Calculated properties

Within PBEsol on HSE06 geometries, a nitrogen–yttrium defect pair (N(O)–Y(Hf)) in zircon-type HfSiO₄ (charge 0, spin 1, about Cs symmetry, nucleus: Si with 3 O at 1.58 to 1.60 Å and 1 N at 1.77 Å, 1.77 Å from the atom with the most spin) is found to have a site spin magnetisation (Voronoi-cell integration) of 0.002 electrons. Within r2SCAN with half a core hole, an O atom (of a hydroxyl; neighbours Ga at 1.88 Å (which has 4 O), Zn at 1.98 Å (4 O), Zn at 2.24 Å (5 O); H at 1.003 Å; 1.0 Å from the defect) at interstitial H (charge +1; as a hydroxyl; nearest metals Ga at 2.4 Å, Zn at 2.5 Å, Zn at 2.5 Å, Zn at 2.6 Å and Zn at 2.8 Å) in gallium zinc oxide (amorphous, 1 Ga per 2 Zn) (remark: such values missed their lab check; a learned potential made the glass; includes a lasting rearrangement of the glass) is found to have a change in oxygen K-edge X-ray absorption onset energy from that of the same atom without the defect of 2.01 eV and an O K-edge XANES centroid shift (same atom, with defect minus without) of 1.35 eV.